{"formula": "RbZn2InBr6", "sg": "C2/c", "xc": "r2SCAN+rVV10", "rubidium 4p occupation number per atom": 6.0, "occupied Rb 4p band center relative to the valence band maximum [eV]": -9.91, "zinc 3d occupation number per atom": 10, "occupied Zn 3d band center relative to the valence band maximum [eV]": -6.12, "indium 5s occupation number per atom": 1.9, "occupied In 5s band center relative to the valence band maximum [eV]": -2.09}
{"formula": "lutetium osmium silicide Lu3Os4Si13", "sg": "Pm-3n, cubic", "xc": "r2SCAN", "silicon 3p occupation number per atom": 2.7, "occupied Si 3p band center relative to the Fermi level [eV]": -4.03}
{"formula": "Cd3Te2S", "sg": "P3m1, trigonal", "xc": "r2SCAN+rVV10", "sulfur 3p occupation number per atom": 5.2, "occupied S 3p band center relative to the valence band maximum [eV]": -2.85}
{"formula": "BiCdS2Br", "sg": "C2/m, monoclinic", "xc": "r2SCAN", "bismuth 6s occupation number per atom": 1.9, "occupied Bi 6s band center relative to the valence band maximum [eV]": -9.86, "bismuth 6p occupation number per atom": 2.2, "cadmium 4d occupation number per atom": 10, "occupied Cd 4d band center relative to the valence band maximum [eV]": -7.61, "sulfur 3p occupation number per atom": 4.8}
{"formula": "mercury iodide HgI3", "sg": "C2, monoclinic", "xc": "r2SCAN+rVV10", "mercury 5d occupation number per atom": 10, "occupied Hg 5d band center relative to the valence band maximum [eV]": -6.31, "iodine 5p occupation number per atom": 5.3, "occupied I 5p band center relative to the valence band maximum [eV]": -1.72}
{"formula": "Nb2CoB2", "sg": "P4/mbm", "xc": "r2SCAN", "niobium 4d occupation number per atom": 4.2, "occupied Nb 4d band center relative to the Fermi level [eV]": -3.41, "cobalt 3d occupation number per atom": 7.6, "occupied Co 3d band center relative to the Fermi level [eV]": -3.21, "boron 2p occupation number per atom": 2.6, "occupied B 2p band center relative to the Fermi level [eV]": -4.09}
{"formula": "double perovskite Ca2LaNbO6", "xc": "r2SCAN", "oxygen 2p occupation number per atom": 5.0, "occupied O 2p band center relative to the valence band maximum [eV]": -1.66}
{"formula": "Nb5GaB2", "sg": "I4/mcm", "xc": "r2SCAN", "niobium 4d occupation number per atom": 4.1, "occupied Nb 4d band center relative to the Fermi level [eV]": -2.04, "gallium 4s occupation number per atom": 1.0, "occupied Ga 4s band center relative to the Fermi level [eV]": -6.89, "gallium 4p occupation number per atom": 2.4, "occupied Ga 4p band center relative to the Fermi level [eV]": -2.25}
{"formula": "Zr8NiCu3 intermetallic", "sg": "P4/mmm, tetragonal", "xc": "r2SCAN", "zirconium 4d occupation number per atom": 3.2, "occupied Zr 4d band center relative to the Fermi level [eV]": -1.70, "nickel 3d occupation number per atom": 8.8, "occupied Ni 3d band center relative to the Fermi level [eV]": -2.14, "copper 3d occupation number per atom": 9.7, "occupied Cu 3d band center relative to the Fermi level [eV]": -3.44}
{"formula": "RbSbClF3", "sg": "P-1, triclinic", "xc": "r2SCAN", "rubidium 4p occupation number per atom": 6.0, "occupied Rb 4p band center relative to the valence band maximum [eV]": -8.53, "antimony 5s occupation number per atom": 1.7, "occupied Sb 5s band center relative to the valence band maximum [eV]": -5.70, "antimony 5p occupation number per atom": 1.3, "occupied Sb 5p band center relative to the valence band maximum [eV]": -3.84}
{"formula": "Sr2Co2As2N", "sg": "C2/m, monoclinic", "xc": "r2SCAN", "nitrogen 2p occupation number per atom": 4.4, "occupied N 2p band center relative to the Fermi level [eV]": -4.55}
{"formula": "La2Au3Al6 intermetallic", "sg": "P-62m, hexagonal", "xc": "r2SCAN", "lanthanum 5d occupation number per atom": 2.2, "occupied La 5d band center relative to the Fermi level [eV]": -2.35, "lanthanum 4f occupation number per atom": 0.2, "occupied La 4f band center relative to the Fermi level [eV]": -1.85, "gold 5d occupation number per atom": 9.5, "occupied Au 5d band center relative to the Fermi level [eV]": -5.52}
{"formula": "Nb14WMo intermetallic", "sg": "Cmmm, orthorhombic", "xc": "r2SCAN", "niobium 4d occupation number per atom": 4.2, "occupied Nb 4d band center relative to the Fermi level [eV]": -1.72, "tungsten 5d occupation number per atom": 4.9, "occupied W 5d band center relative to the Fermi level [eV]": -1.93, "molybdenum 4d occupation number per atom": 5.3, "occupied Mo 4d band center relative to the Fermi level [eV]": -1.91}
{"formula": "barium strontium chromium oxide BaSrCr2O8", "sg": "R-3, rhombohedral", "xc": "r2SCAN", "barium 5p occupation number per atom": 5.9, "occupied Ba 5p band center relative to the valence band maximum [eV]": -9.91, "chromium 3d occupation number per atom": 3.9, "occupied Cr 3d band center relative to the valence band maximum [eV]": -3.31, "oxygen 2p occupation number per atom": 4.8, "occupied O 2p band center relative to the valence band maximum [eV]": -1.71}
{"formula": "yttrium iridium boride Y3Ir8B6", "sg": "Fmmm, orthorhombic", "xc": "r2SCAN", "yttrium 4d occupation number per atom": 2.0, "occupied Y 4d band center relative to the Fermi level [eV]": -3.44, "iridium 5d occupation number per atom": 7.8, "occupied Ir 5d band center relative to the Fermi level [eV]": -4.20, "boron 2p occupation number per atom": 2.5, "occupied B 2p band center relative to the Fermi level [eV]": -5.28}
{"formula": "C10H14N2O4Se", "sg": "P2_1, monoclinic", "xc": "r2SCAN+rVV10", "carbon 2p occupation number per atom": 2.5, "occupied C 2p band center relative to the valence band maximum [eV]": -5.46, "hydrogen 1s occupation number per atom": 0.6, "occupied H 1s band center relative to the valence band maximum [eV]": -5.71, "oxygen 2p occupation number per atom": 4.7, "occupied O 2p band center relative to the valence band maximum [eV]": -3.80}
{"formula": "molybdenum iron gallium nitride Mo2FeGaN", "sg": "P4/mmm, tetragonal", "xc": "r2SCAN", "gallium 4p occupation number per atom": 2.3, "occupied Ga 4p band center relative to the Fermi level [eV]": -3.57, "nitrogen 2p occupation number per atom": 4.0, "occupied N 2p band center relative to the Fermi level [eV]": -7.00}
{"formula": "gold gallium sulfide AuGaS2", "sg": "Pc, monoclinic", "xc": "r2SCAN", "gold 5d occupation number per atom": 9.6, "occupied Au 5d band center relative to the valence band maximum [eV]": -3.00, "gallium 4s occupation number per atom": 1.0, "occupied Ga 4s band center relative to the valence band maximum [eV]": -8.30, "gallium 4p occupation number per atom": 1.6, "sulfur 3p occupation number per atom": 4.6}
{"formula": "MnIr6Al5 intermetallic", "sg": "Cmmm, orthorhombic", "xc": "r2SCAN", "manganese 3d occupation number per atom": 5.5, "occupied Mn 3d band center relative to the Fermi level [eV]": -3.03, "iridium 5d occupation number per atom": 8.2, "occupied Ir 5d band center relative to the Fermi level [eV]": -3.71, "aluminum 3p occupation number per atom": 2.2, "occupied Al 3p band center relative to the Fermi level [eV]": -5.21}
{"formula": "barium lanthanum palladium boride BaLaPd8B2", "sg": "P6/mmm, hexagonal", "xc": "r2SCAN", "palladium 4d occupation number per atom": 9.3, "occupied Pd 4d band center relative to the Fermi level [eV]": -3.22, "boron 2p occupation number per atom": 2.4, "occupied B 2p band center relative to the Fermi level [eV]": -4.55}
{"formula": "NaTlPuBr6", "sg": "P-31c", "xc": "r2SCAN+U", "bromine 4p occupation number per atom": 5.3, "occupied Br 4p band center relative to the valence band maximum [eV]": -1.67}
{"formula": "barium copper molybdenum oxide Ba2CuMoO6", "sg": "I4/mmm, tetragonal", "xc": "r2SCAN+U", "barium 5p occupation number per atom": 5.9, "occupied Ba 5p band center relative to the valence band maximum [eV]": -10.46, "copper 3d occupation number per atom": 9.2, "occupied Cu 3d band center relative to the valence band maximum [eV]": -3.41, "molybdenum 4d occupation number per atom": 3.4, "occupied Mo 4d band center relative to the valence band maximum [eV]": -4.11}
{"formula": "strontium mercury aluminum bromide SrHgAl2Br8", "sg": "R-3, rhombohedral", "xc": "r2SCAN+rVV10", "mercury 5d occupation number per atom": 10, "occupied Hg 5d band center relative to the valence band maximum [eV]": -3.84, "aluminum 3p occupation number per atom": 1.5, "bromine 4p occupation number per atom": 5.5, "occupied Br 4p band center relative to the valence band maximum [eV]": -2.93}
{"formula": "Y3Ni2IrIn3 intermetallic", "sg": "P-62m, hexagonal", "xc": "r2SCAN", "indium 5s occupation number per atom": 1.1, "occupied In 5s band center relative to the Fermi level [eV]": -5.99, "indium 5p occupation number per atom": 2.3, "occupied In 5p band center relative to the Fermi level [eV]": -2.60}
{"formula": "CaFeV(P2O7)2", "sg": "P1, triclinic", "xc": "r2SCAN+U", "iron 3d occupation number per atom": 5.6, "occupied Fe 3d band center relative to the valence band maximum [eV]": -7.07, "vanadium 3d occupation number per atom": 3.0, "occupied V 3d band center relative to the valence band maximum [eV]": -2.20, "phosphorus 3p occupation number per atom": 1.1, "occupied P 3p band center relative to the valence band maximum [eV]": -6.74}
{"formula": "cobalt germanide Co3Ge", "sg": "P6_3/mmc, hexagonal", "xc": "r2SCAN", "cobalt 3d occupation number per atom": 7.8, "occupied Co 3d band center relative to the Fermi level [eV]": -2.50, "germanium 4s occupation number per atom": 1.5, "occupied Ge 4s band center relative to the Fermi level [eV]": -10.16, "germanium 4p occupation number per atom": 3.2, "occupied Ge 4p band center relative to the Fermi level [eV]": -4.93}
{"formula": "Fr2CaZn3F12", "sg": "R-3m", "xc": "r2SCAN", "zinc 3d occupation number per atom": 9.7, "occupied Zn 3d band center relative to the Fermi level [eV]": -4.29, "fluorine 2p occupation number per atom": 5.7, "occupied F 2p band center relative to the Fermi level [eV]": -2.17}
{"formula": "barium strontium bismuth oxide BaSrBi2O6", "sg": "P2_1, monoclinic", "xc": "r2SCAN", "oxygen 2p occupation number per atom": 5.1, "occupied O 2p band center relative to the valence band maximum [eV]": -2.64}
{"formula": "Fr5IrO6", "sg": "C2/m", "xc": "r2SCAN", "iridium 5d occupation number per atom": 5.9, "occupied Ir 5d band center relative to the Fermi level [eV]": -5.40, "oxygen 2p occupation number per atom": 5.0, "occupied O 2p band center relative to the Fermi level [eV]": -2.48}
{"formula": "nickel zinc boride Ni20Zn3B6", "sg": "Fm-3m, cubic", "xc": "r2SCAN", "nickel 3d occupation number per atom": 8.8, "occupied Ni 3d band center relative to the Fermi level [eV]": -1.99, "zinc 3d occupation number per atom": 10, "occupied Zn 3d band center relative to the Fermi level [eV]": -7.13, "boron 2p occupation number per atom": 2.8, "occupied B 2p band center relative to the Fermi level [eV]": -4.69}
{"formula": "thallium tin bromide Tl6SnBr8", "sg": "R-3, rhombohedral", "xc": "r2SCAN+rVV10", "thallium 6s occupation number per atom": 1.9, "occupied Tl 6s band center relative to the valence band maximum [eV]": -3.92, "thallium 6p occupation number per atom": 0.8, "tin 5s occupation number per atom": 1.9, "occupied Sn 5s band center relative to the valence band maximum [eV]": -4.86, "tin 5p occupation number per atom": 1.5}
{"formula": "Ba6Ag2N", "sg": "P21/c", "xc": "r2SCAN", "barium 5p occupation number per atom": 6.0, "occupied Ba 5p band center relative to the Fermi level [eV]": -14.34, "silver 4d occupation number per atom": 9.9, "occupied Ag 4d band center relative to the Fermi level [eV]": -4.80, "nitrogen 2p occupation number per atom": 4.8, "occupied N 2p band center relative to the Fermi level [eV]": -2.11}